According to r2SCAN+rVV10, monoclinic Ta$_7$OsNi$_{12}$Te$_{12}$ in P2/m, monoclinic has a formation energy per atom of -0.37 eV/atom.